Computed values

* VMo$_3$S$_7$Se (Cm, monoclinic), under uniaxial strain of -3% in the [001] direction, other dimensions fixed: optB88-vdW average DOS within approximately ±0.4 eV of the Fermi level 0.326 states/eV per atom
* CrGaBr$_2$F (P4/mmm, tetragonal), opposite spins on successive (100) layers: TASK average DOS within approximately ±0.4 eV of the Fermi level 0.187 states/eV per atom, maximum local spin moment 3.845 μB